Calculated properties

formula & symmetry & system & theory & remark & γ$_{surf}$ [J/m^2] \\
\hline
monoclinic LiAl(SeO$_4$)$_2$ & C2/m & (001)-oriented surface & r2SCAN & may be polar & 1.0 \\
tetragonal MnLi$_{2}$O$_{2}$(111) slab & I$\bar{4}$2d & - & r2SCAN & perhaps lowered by a distortion & 0.5 \\